Simulation summary

When AsNb2O10Ta (Pm) (pressure: 16 GPa) is calculated with DFT-r2SCAN, the directionally averaged hole effective mass (harmonic mean) is 1.552 mₑ.
When S2Sc2Se (P-3m1) is calculated with DFT (LDA), the directionally averaged hole effective mass (harmonic mean) is 1.244 mₑ.